Computed values

formula  symmetry  functional  result
Nb5 Ta6 Ti1  #71  DFT (r2SCAN)  intraband plasma frequency 5.30 eV; rms Fermi velocity ⟨v_F²⟩^(1/2) 3.76 ×10⁵ m/s; ρ·λ 7.41 ×10⁻¹⁶ Ω m²; smallest intraband plasma frequency 5.01 eV; plasma frequency along the direction where it is highest 5.61 eV; resistivity × MFP along the best axis 6.81 ×10⁻¹⁶ Ω m²
Ag1 Ca2 Sb2  #12  r2SCAN+rVV10  intraband plasma frequency 1.63 eV; rms Fermi velocity ⟨v_F²⟩^(1/2) 5.89 ×10⁵ m/s; ρ·λ 122 ×10⁻¹⁶ Ω m²; smallest intraband plasma frequency 0.82 eV; plasma frequency along the direction where it is highest 2.46 eV; resistivity × MFP along the best axis 58.1 ×10⁻¹⁶ Ω m²
Al1 Si2 Y6  #71  DFT (r2SCAN)  intraband plasma frequency 1.33 eV; rms Fermi velocity ⟨v_F²⟩^(1/2) 1.74 ×10⁵ m/s; ρ·λ 52.2 ×10⁻¹⁶ Ω m²; smallest intraband plasma frequency 1.22 eV; plasma frequency along the direction where it is highest 1.39 eV; resistivity × MFP along the best axis 50.2 ×10⁻¹⁶ Ω m²
Ca2TaPt4Ge3  P-4m2  DFT (r2SCAN)  intraband plasma frequency 2.51 eV; rms Fermi velocity ⟨v_F²⟩^(1/2) 2.65 ×10⁵ m/s; ρ·λ 22.7 ×10⁻¹⁶ Ω m²; smallest intraband plasma frequency 2.34 eV; plasma frequency along the direction where it is highest 2.59 eV; resistivity × MFP along the best axis 21.0 ×10⁻¹⁶ Ω m²
As3 La8 N1 S3  #166  r2SCAN+rVV10  intraband plasma frequency 2.07 eV; rms Fermi velocity ⟨v_F²⟩^(1/2) 3.13 ×10⁵ m/s; ρ·λ 40.2 ×10⁻¹⁶ Ω m²; smallest intraband plasma frequency 2.03 eV; plasma frequency along the direction where it is highest 2.08 eV; resistivity × MFP along the best axis 39.6 ×10⁻¹⁶ Ω m²
Cu1 Rh1 Sc1 Sn1  #216  DFT (r2SCAN)  intraband plasma frequency 4.59 eV; rms Fermi velocity ⟨v_F²⟩^(1/2) 5.23 ×10⁵ m/s; ρ·λ 12.6 ×10⁻¹⁶ Ω m²
As6 Mg1 Sc5  #12  DFT (r2SCAN)  intraband plasma frequency 2.91 eV; rms Fermi velocity ⟨v_F²⟩^(1/2) 5.77 ×10⁵ m/s; ρ·λ 35.0 ×10⁻¹⁶ Ω m²; smallest intraband plasma frequency 2.87 eV; plasma frequency along the direction where it is highest 2.95 eV; resistivity × MFP along the best axis 34.7 ×10⁻¹⁶ Ω m²
Sc1 Se3  #63  r2SCAN+rVV10  intraband plasma frequency 7.00 eV; rms Fermi velocity ⟨v_F²⟩^(1/2) 16.1 ×10⁵ m/s; ρ·λ 16.3 ×10⁻¹⁶ Ω m²; smallest intraband plasma frequency 0.50 eV; plasma frequency along the direction where it is highest 8.60 eV; resistivity × MFP along the best axis 10.8 ×10⁻¹⁶ Ω m²
La3 S1 Sb2  #71  r2SCAN+rVV10  intraband plasma frequency 3.29 eV; rms Fermi velocity ⟨v_F²⟩^(1/2) 6.17 ×10⁵ m/s; ρ·λ 28.5 ×10⁻¹⁶ Ω m²; smallest intraband plasma frequency 3.19 eV; plasma frequency along the direction where it is highest 3.47 eV; resistivity × MFP along the best axis 26.6 ×10⁻¹⁶ Ω m²
Ag3 F7 In1  #8  DFT (r2SCAN)  intraband plasma frequency 0.24 eV; rms Fermi velocity ⟨v_F²⟩^(1/2) 0.56 ×10⁵ m/s; ρ·λ 522 ×10⁻¹⁶ Ω m²; smallest intraband plasma frequency 0.10 eV; plasma frequency along the direction where it is highest 0.31 eV; resistivity × MFP along the best axis 311 ×10⁻¹⁶ Ω m²
Au3 Mg2 Sr1  #63  DFT (r2SCAN)  intraband plasma frequency 4.42 eV; rms Fermi velocity ⟨v_F²⟩^(1/2) 6.71 ×10⁵ m/s; ρ·λ 17.9 ×10⁻¹⁶ Ω m²; smallest intraband plasma frequency 4.17 eV; plasma frequency along the direction where it is highest 4.86 eV; resistivity × MFP along the best axis 15.1 ×10⁻¹⁶ Ω m²
C1 La1 Ni1  #131  DFT (r2SCAN)  intraband plasma frequency 3.43 eV; rms Fermi velocity ⟨v_F²⟩^(1/2) 4.54 ×10⁵ m/s; ρ·λ 19.7 ×10⁻¹⁶ Ω m²; smallest intraband plasma frequency 1.56 eV; plasma frequency along the direction where it is highest 4.05 eV; resistivity × MFP along the best axis 14.1 ×10⁻¹⁶ Ω m²